Calculated properties

r²SCAN+rVV10 predicts that a (11-20)-oriented CrMoN4Ta2 surface [P-6m2, hexagonal] (5.7 Å film) has a theoretical band gap of 0.00 eV.